[CCSD(T)//ωB97X-D3(BJ)] vapor-phase ligand metathesis of AlH₂(C₂H₅) with BH₃ giving AlH₃ and BH₂CH₂CH₃ (remark: not checked against measurements): ΔHr(T = 298 K) = -19.1 kJ/mol
[r2SCAN meta-GGA] C on Si's site near the interface of nitrided SiO2 on the polar faces of 4H-SiC, 1.1 Å into the 4H-SiC from interface 2, the C face, (000-1), of 4H-SiC against nitrided SiO2, at a site bonded to 2 C + 2 N, Fermi level at the VBM of 4H-SiC, against graphite and Si (remark: one site in one model; includes a wider rearrangement of the stack; not checked against measurements): E^f (q = 0) = 5.10 eV
[RPBE//r²SCAN+rVV10] otherwise clean Ge(001)-(2×1) surface, reaction CH3* → CH2* + H* (decomposition of an adsorbed fragment; the group's H moves to a surface Ge atom that is bonded to its site, and its C atom bonds to a surface Ge atom that is bonded to its site) at neighbouring atoms of two dimers in one row (Ge-CH3 and Ge-H), periodic surface cell, 2.56 nm² (remark: not checked against measurements): ΔE_rxn = 0.76 eV
[r2SCAN meta-GGA] m-zirconium dioxide, (Mg_Zr + Si_Zr) complex, C1 geometry, q = -2 (remark: the structure may be metastable in r2SCAN): interatomic distance d_Si–O from the defect Si, averaged over 3 adjacent O atoms = 1.639 Å, net spin magnetic moment = 0 μB
[rev-vdW-DF2//r²SCAN+rVV10] α-PdCl2(110), reaction Pd(THF)* + 2 Cl* → Pd vacancy + PdCl2(THF)(g) at a top Pd atom (originally bonded to 4 Cl), 1.55 nm² cell (remark: not checked against measurements; a state may be metastable): desorption energy of the etching product = 3.45 eV
[PBEsol on rescaled r²SCAN geometries] Hf (space group P63/mmc), cleavage on the (11-20) plane, cut between atomic planes 1.60 Å apart (remark: not checked against measurements; may be of another magnetic state): Griffith work of fracture after relaxation in a 1×1 in-plane cell (both fracture surfaces together) = 4.06 J/m2, unrelaxed work of separation (both surfaces combined) = 4.35 J/m2, ideal cleavage strength (rigid separation, estimated at the opening where the r2SCAN stress peaks) = 20.0 GPa
[RPBE//rev-vdW-DF2] bimolecular surface step from Al(N(CH₃)₂)3* + NiCl₂* to Al(N(CH₃)₂)3Cl* + NiCl* on NiAl(100) terminated by Al atoms (remark: close to its periodic image, so may depend on the cell's size): Ea relative to separately adsorbed reactants = 1.15 eV
[r²SCAN+rVV10] Be and Ge co-doped wurtzite GaN (25% and 25% of cation sites, respectively), zero external stress, random alloy modelled by one Ga₂₄Be₁₂Ge₁₂N₄₈ SQS: mean BEC of Ga perpendicular to c = 2.62 e, Z*33(Ga), mean, with axis 3 along c = 2.75 e, mean BEC of Be perpendicular to c = 1.84 e, Z*33(Be), mean, with axis 3 along c = 1.91 e, mean BEC of Ge perpendicular to c = 3.07 e, Z*33(Ge), mean, with axis 3 along c = 3.30 e